Calculated properties

AgTeF6 in Fm-3m; r2SCAN; calculated E_gap with SO coupling 0.00 eV
stannite Cu2HgSnSe4; r2SCAN; calculated E_gap with SO coupling 0.00 eV; vs expt.: band gap 0.17 eV (tetragonal)